Computed values

Task: estimate the SevenNet-l3i5 (machine-learned potential) result for SrS4 in C2/c, #15 (remark: without LO-TO splitting).
Answer: top zone-centre optical mode 481 cm⁻¹

Q: What does PET-MAD-S 1.6 (machine-learned potential) give for CsY2TlS4 in P-6m2 (remark: without LO-TO splitting)?
A: The top zone-centre optical mode is 308 cm⁻¹.

Task: estimate the MACE-MPA-0 (machine-learned potential) result for Pb2TiLiO6 in I4/m, #87 (remark: without LO-TO splitting).
Answer: top zone-centre optical mode 685 cm⁻¹

Task: estimate the PET-OMat-S (machine-learned potential) result for PtCaAs2 in Cmcm, #63 (remark: without LO-TO splitting).
Answer: top zone-centre optical mode 243 cm⁻¹

Q: What does r²SCAN+D3(BJ) give for CF4 in C2/c, #15 (8 GPa) (remark: without LO-TO splitting)?
A: The top zone-centre optical mode is 1325 cm⁻¹.

Task: estimate the SevenNet-0 (machine-learned potential) result for a 2D slab of PbFI (in-plane uniaxial ε = -1%, ⊥ shortest lattice translation) (remark: without LO-TO splitting).
Answer: top zone-centre optical mode 239 cm⁻¹

Task: estimate the rVV10 result for C12H6Se6 in C2/c, #15 (6 GPa) (remark: without LO-TO splitting).
Answer: top zone-centre optical mode 3186 cm⁻¹

Q: What does PET-OMat-S (machine-learned potential) give for Ag2TlFeS4 in I-4 (remark: without LO-TO splitting)?
A: The top zone-centre optical mode is 315 cm⁻¹.